Calculated properties

ωB97M-V//ωB97X-D3(BJ) gives gaseous MnI(CO)3 (name: tricarbonyliodomanganese) (remark: a ground state's spin is unsure) a Mn 3d share of the orbital emptied by vertical ionization of 78 %, a O 2p share of the orbital emptied by vertical ionization of 10 %, a C 2p share of the orbital emptied by vertical ionization of 7 %, a I 5p share of the orbital emptied by vertical ionization of 4 % and a root-mean-square radius of the orbital emptied by vertical ionization of 1.4 Å.
ωB97M-V//ωB97X-D3(BJ) gives gaseous Mn(allyl)2 (name: bis(allyl)manganese) (remark: a ground state's spin is unsure) a Mn 3d share of the orbital emptied by vertical ionization of 70 %, a C 2p share of the orbital emptied by vertical ionization of 22 %, a Mn 4s share of the orbital emptied by vertical ionization of 4 % and a root-mean-square radius of the orbital emptied by vertical ionization of 1.4 Å.